* TiCuAl4 (space group P4/nmm), Zr-for-Ti substitution, 1 of 4 replaced: LDA (remark: doubtful: it includes the strain energy of another functional's geometry) substitution energy -0.2 eV
* Li2MgBi (space group P4/mmm), Sb substituting for Bi, 1 in 8: r²SCAN substitution energy -0.3 eV